Simulation summary

Calculations on ThTaN<sub>3</sub> (R-3c, rhombohedral) with r2SCAN+rVV10 yield an average volume per atom of 13.0 Å³/atom. Calculations on KAuPo (Pmma, orthorhombic) (gap: HSE06, wavelength: 589, thickness: 500) with PBEsol with independent particles and HSE06's gap yield a high-frequency dielectric constant ε<sub>∞</sub> in the independent-particle approximation of 7.72. Calculations on Hf<sub>3</sub>InC (Pm-3m, cubic) (wavelength: 633, thickness: 10) with PBEsol yield a CIELAB chroma C*<sub>ab</sub> of 10, a flat-surface solar absorptance of 51 %, a light transmittance τ<sub>v</sub> for a 10-nm-thick layer of 20 % and a width of the photon-energy range with indefinite permittivity of 0.00 eV. With r2SCAN, we obtain for ZnTi<sub>3</sub>Nb<sub>2</sub>O<sub>12</sub> (Cmmm, orthorhombic) an average volume per atom of 10.9 Å³/atom. Calculations on MgMn<sub>2</sub>As<sub>2</sub> (P-3m1, trigonal) with r2SCAN+rVV10 yield a density ρ of 4.90 g/cm3 and an atomization energy per atom of 3.52 eV per atom. With PBE, we obtain for HgSn<sub>4</sub>Se<sub>4</sub> (I-42m, tetragonal) an average volume per atom of 34.8 Å³/atom. Calculations on CdCrSe<sub>2</sub> (I2<sub>1</sub>2<sub>1</sub>2<sub>1</sub>, orthorhombic) with r2SCAN yield an E<sub>form</sub> of -0.61 eV per atom. Calculations on BeNF<sub>7</sub> (R3m, rhombohedral) with optB86b-vdW yield an average volume per atom of 13.6 Å³/atom. With r2SCAN, we obtain for ZnTi2SnO6 (P-3) an E<sub>form</sub> of -2.60 eV per atom. With r2SCAN with independent particles and HSE06's gap, we obtain for caesium trifluoride (CsF<sub>3</sub>) (Pa-3, cubic) a high-frequency dielectric constant ε<sub>∞</sub> in the independent-particle approximation of 2.59, a ν<sub>d</sub> of 15.0, a spread in the absorption edge across light polarizations of 0.00 eV and a linear absorption coefficient at a wavelength of 589 nm of 0.00 per μm. With LDA, we obtain for LiIn<sub>3</sub>Bi (P4mm, tetragonal) (compare: mixture) a LDA equilibrium volume of 23.66 Å³/atom and a formation energy in the local density approximation of -0.166 eV per atom. With r2SCAN, we obtain for KLiF2 (Pnma) a magnetic moment of 0.00 μB per atom. With r2SCAN, we obtain for ThAl<sub>2</sub>C<sub>2</sub> (P-3m1, trigonal) (wavelength: 633, thickness: 10) a CIELAB yellow-blue coordinate b* of -3, a CIELAB chroma C*<sub>ab</sub> of 6, a flat-surface solar absorptance of 51 %, a visible light transmittance of a film 10 nm thick of 37 %, a width of the photon-energy range with indefinite permittivity of 0.75 eV and an absolute reflectance anisotropy between polarizations at 633 nm of 13 points. Calculations on RbBi<sub>2</sub>F<sub>7</sub> (Pmmn, orthorhombic) with r2SCAN yield an average volume per atom of 18.0 Å³/atom. With rev-vdW-DF2, we obtain for Pd<sub>2</sub>SBr<sub>2</sub> (I4<sub>1</sub>/amd, tetragonal) an E<sub>form</sub> of -0.30 eV per atom. With r2SCAN, we obtain for LiMgSn<sub>4</sub> (Pmmm, orthorhombic) an average volume per atom of 24.2 Å³/atom.